DFT results

At the HISS level, a tetragonal Pt₂Co₃Fe₅(101) slab [P4/mmm, #123] (film 10.8 angstroms in thickness) shows a theoretical band gap of 0.00 eV. According to PET-OMat-S (machine-learned potential), ScPtGa [P-62m] has a formation energy of -1.07 eV/atom. According to MGGAC, a neutral Ir_{Zn} center in rhombohedral ZnIr₃Y₂ [R3̄m, #166] (simulation box of 24 atoms) has a density of states within about 0.4 eV of the Fermi level of 0.628 states/eV per atom. At the MGGAC level, orthorhombic TiZrGeSi₃ [C222₁, #20] shows a density of states within about 0.4 eV of the Fermi level of 0.344 states/eV per atom. According to r²SCAN, Mg2CdZnTe4 [Cm] has a theoretical band gap of 1.98 eV. At the PBEsol level, tetragonal Zn₃Au₂Rh [P4/mmm, #123] shows a formation energy of -0.30 eV/atom. At the PBEsol level, Hf substituting for Zr in ZrNiGa [P-62m] (1 in 9) shows a density of states within about 0.4 eV of the Fermi level of 0.492 states/eV per atom. At the r²SCAN level, tetragonal Ni₃Pt₃FeMn [P4̄m2, #115] shows a density of states within about 0.4 eV of the Fermi level of 0.474 states/eV per atom, a spin polarisation near the Fermi level of -31.41 % and a largest spin moment on one atom of 3.991 μB. At the HSE06 level, the (11-20) surface of CdHg3Se2Te2 [R3m] (6.7 Å film) shows an ionization potential of 5.59 eV. According to vdW-DF3-opt2, a (100)-oriented surface of avogadrite (potassium fluoroborate) [Pnma, #62] (film 4.3 angstroms in thickness) (remark: doubtful: it includes the strain energy of another functional's geometry) has a surface energy of 0.24 J/m2. At the r²SCAN level, Ta substituting for V in V3Cr4 [R-3] (1 in 12) shows a substitution energy of 0.50 eV. According to HSE06, a trigonal Zn₃MgTe₄(112̄0) slab [P3m1, #156] (film 6.5 angstroms in thickness) has an ionization potential of 6.06 eV.